aluminum calcium germanium silicon oxide glass (Ca/(Al+Ca+Ge+Si) = 0.27, Ge/(Al+Ca+Ge+Si) = 0.21, Si/(Al+Ca+Ge+Si) = 0.11) was studied in r²SCAN+rVV10 (remark: a learned potential made the glass), where its density equals 3.300 g/cm3, its elastic modulus (E) equals 92.675 GPa, its average cation coordination number equals 4.851, its average bond distance equals 1.999 angstrom and its ΔE_form equals -2.909 eV atom⁻¹.

Sb–Te glass (45 at.% Sb and 55 at.% Te) was studied in r²SCAN+rVV10 (remark: a learned potential made the glass), where its density equals 5.88 g/cm3.

Ge–As–Se glass (32 at.% Ge, 7 at.% As and 61 at.% Se) was studied in r²SCAN+rVV10 (remark: a learned potential made the glass), where its density equals 4.29 g/cm3.

Within r²SCAN+rVV10, ZrAlO glass (atomic ratio Zr:Al:O = 18.2:18.2:63.6) (remark: a learned potential made the glass) is found to have a density of 4.60 g/cm3.

Ge–As–Te–Se glass (31 at.% Ge, 13 at.% As, 44 at.% Te and 12 at.% Se) was studied in r²SCAN+rVV10 (remark: a learned potential made the glass), where its density equals 5.196 g/cm3, its elastic modulus (E) equals 22.931 GPa, its average number of nearest neighbors per atom equals 2.760, its average bond distance equals 2.590 angstrom and its ΔE_form equals 0.023 eV atom⁻¹.

zinc silicon boron oxide glass (Si/(Zn+Si+B) = 0.33, B/(Zn+Si+B) = 0.27) was studied in r²SCAN+rVV10 (remark: a learned potential made the glass), where its density equals 3.296 g/cm3, its elastic modulus (E) equals 61.936 GPa, its average cation coordination number equals 3.841, its average bond distance equals 1.729 angstrom and its ΔE_form equals -2.374 eV atom⁻¹.

Within r²SCAN+rVV10, HfSiON glass (24.9 at.% Hf, 9.7 at.% Si, 58.3 at.% O and 7.2 at.% N) (remark: a learned potential made the glass) is found to have a density of 7.625 g/cm3, an elastic modulus (E) of 140.364 GPa, an average cation coordination number of 5.620, an average bond distance of 2.021 angstrom and a ΔE_form of -3.256 eV atom⁻¹.

silicon aluminum oxide glass (Al/(Si+Al) = 0.47) was studied in r²SCAN+rVV10 (remark: a learned potential made the glass), where its density equals 2.539 g/cm3, its elastic modulus (E) equals 82.763 GPa, its average cation coordination number equals 4.162, its average bond distance equals 1.703 angstrom and its ΔE_form equals -3.027 eV atom⁻¹.